Simulation summary

Ca2Y3S6 (space group C2/m) was studied in r²SCAN, where its Y 4d electron count per atom (filled states) equals 1.9, its S 3p electron count per atom (filled states) equals 5.0 and its occupied S 3p band center relative to the Fermi level equals -4.53 eV.

SrSc2S4 (space group Cmcm, orthorhombic) was studied in r²SCAN, where its energy separation between the two highest valence bands equals 0.00 eV.